Compound; Space group; Functional; Result; expt.
Sr₂Ag₂CoO₂Se₂; I4/mmm, tetragonal; MACE-MPA-0 (machine-learned potential); "stiffness matrix element C44 25.80 GPa; ν (Hill average) 0.273; polycrystalline longitudinal sound velocity 3.729 km s⁻¹; aggregate shear-wave velocity V_S 2.084 km s⁻¹; Debye characteristic temperature from elastic data 259.9 K"; -
4H-silicon; -; GFN1-xTB (tight binding); "stiffness matrix element C44 37.92 GPa; ν (Hill average) 0.270; Vickers hardness (empirical model) 6.873 GPa; polycrystalline longitudinal sound velocity 8.248 km s⁻¹; aggregate shear-wave velocity V_S 4.633 km s⁻¹; Debye characteristic temperature from elastic data 547.9 K"; "Si (Fd-3m): Poisson's ratio 0.22 (polycrystal, polysilicon), longitudinal speed of sound 8.43 km/s (approximate, anisotropic), Debye temperature 647 K (calorimetric, low-temperature limit, T to 0 K); Si (cubic, Fd-3m): transverse speed of sound 5.344 km/s (0 K); Si (diamond, Fd-3m): Knoop hardness 1150 kgf/mm² (300 K)"
TiAgNiGa; F4̄3m, cubic; r2SCAN meta-GGA; "stiffness matrix element C44 67.61 GPa; ν (Hill average) 0.421"; -
ScHfBi; P4/nmm; PET-OMAD-S (machine-learned potential); "stiffness matrix element C44 27.61 GPa; ν (Hill average) 0.320; polycrystalline longitudinal sound velocity 3.456 km s⁻¹; aggregate shear-wave velocity V_S 1.778 km s⁻¹; Debye characteristic temperature from elastic data 207.2 K"; -